First-principles data

## InGaZnO$_{4}$ (amorphous, quench rate = 270 K/ps), O atom (bonded to 1 In and 2 Ga at 1.90 to 2.08 Å), undefected host, quenched structure no. 4
r²SCAN with semicore states results
remark: such values missed their lab check; a learned potential made the glass
oxygen-17 quadrupolar coupling C_Q: 5.07 MHz

## monoclinic ZrO$_{2}$ (space group #14), substitutional W on the Zr site, M$_{tot}$ = 1 μ_B at q = +1, M$_{tot}$ = 2 μ_B at q = 0
HSE results
remark: such values missed their lab check
photoluminescence linewidth at 0 K for recombination of a conduction-band electron with the defect in charge state +1: 0.56 eV

## β-Si3N4 (space group P63/m), Mg on Si's site, charge 0, spin 1, about Cs symmetry, nucleus: Si with 4 N at 1.65 to 1.77 Å, 3.56 Å from the atom with the most spin, mean of 2 alike
DD-PBE0 on HSE06 geometries results
remark: the isotropic part lacks core polarization
A$_{iso}$(²⁹Si): 2.53 MHz
anisotropic ²⁹Si hyperfine constant b (A∥ = a + 2b): -0.19 MHz

## tetragonal (P42/nmc) HfO2 with Al on 12.5% of the cation sites, Ce on 6.25% of the cation sites and compensating vacancies on 3.12% of the O sites, stress-free, one quasi-random Hf26Al4Ce2O62 cell
r²SCAN+rVV10 results
remark: the tetragonal cell is distorted, and is tetragonal only on average
unit-cell volume per cation site: 33.17 Å3

## hydroxylated α-cristobalite SiO$_{2}$(101) (single silanols, 4.9 OH/nm²), band of the rock of CH2 bonded to C and N (mixed with the rock of CH3 bonded to C; rock of CH3 bonded to N; the higher in wavenumber of 2 such; one mode per cell) at the reacting site after the step O-H* + Hf(NEtMe)4 → O-Hf(NEtMe)3* + HNEtMe, supercell cross-section 1.6 nm²
r²SCAN+rVV10 results
remark: not checked against measurements; the product may have lower forms
surface-normal component of the infrared intensity per cell: 0.1 km/mol

## clean As-terminated Si(001)-(2×1), reaction In (adatom) + As (top layer) → In (top layer) + As (adatom) (incorporation of an adatom), periodic surface cell, 2.36 nm²
RPBE//r²SCAN+rVV10 results
remark: not checked against measurements
energy change on incorporation (negative if favorable): 0.72 eV

## the reaction CH2CCHC(CH2)O* → CH2CCHCCH2* + O* on Mo(111)
r²SCAN+rVV10//rev-vdW-DF2 results
remark: the same calculation in rev-vdW-DF2 missed its lab check
transition-state energy relative to the adsorbed reactant: 1.01 eV

## the reaction Al(Me-amd)(CH3)2* → Al(Me-amd)(CH3)* + CH3* on Ni(111), Me-amd: N,N'-dimethylacetamidinate
RPBE//rev-vdW-DF2 results
E$_{TS}$ relative to the gas-phase reactant: 0.59 eV

## aqueous conversion of [Ce(NO3)(OH)(H2O)6]⁺ (distorted tricapped trigonal prismatic, doublet, ligand bound by 2 O) to [Ce(NO3)(OH)(H2O)4]⁺ (pentagonal bipyramidal, doublet, ligand bound by 2 O), balanced by liquid water; ligand, in any protonation state: nitrate
LC-ωPBE-D3(BJ)/SMD//B3LYP-D4 with no outer waters results
remark: not checked against measurements
standard Gibbs energy difference (products − reactants) at 25 °C: -1.3 kJ mol⁻¹

## substitutional palladium on an tantalum site in a-TaN, site-averaged
RPBE on r²SCAN geometries results
remark: not checked against measurements; a learned potential made the glass; some hops differ from the host atom's; some hops end in hardly any well; only 2 sites gave a value; sites were chosen for an easy hop of the host's atom
relative activation energy for vacancy hopping vs Ta (barrier difference less binding): -1.73 eV

## solid-phase W(C$_{5}$H$_{5}$)(CO)$_{3}$H, molecular crystal, sp. gr. P21/c, Z(primitive) = 4
rev-vdW-DF2 results
remark: this method missed its lab check on differences between like compounds; this functional's sublimation energies depend on the pseudopotentials
sublimation energy excluding zero-point and thermal contributions: 90.7 kJ mol⁻¹
latent heat of sublimation at 298 K: 85.7 kJ mol⁻¹
crystal dissociation energy into unrelaxed monomers: 92.2 kJ mol⁻¹
monomer relaxation energy E(optimized) − E(crystal geometry): -1.4 kJ mol⁻¹

## adsorbate-free (111) surface of CoSi$_{2}$ with Si/Co/Si as its top three atomic layers, O atom (bonded to O, and to Si of the surface; one of 2 alike) of intact adsorbed O2, at a coverage of 0.91/nm²
PBEsol ΔSCF on r²SCAN+rVV10 geometries results
remark: not checked against measurements; at best metastable, as a reacted form is lower; a bond of the surface opens
ΔE$_{B}$(O 1s) relative to O bound to 2 H in H$_{2}$O(g), with the adsorbate-free work function φ added to the Fermi-referenced E$_{B}$: -3.80 eV